1. interstitial Pb impurity in hydrogenated silicon nitride dielectric (amorphous SiN:H, [H] = 20 at.%), charge state +4, ground-state site in each structural model, averaged over models: r2SCAN (remark: this method missed its lab check; the glass is a bond-switching model; the guest binds to a flaw of the glass in some cells) distance from Pb to its nearest atom 2.40 Å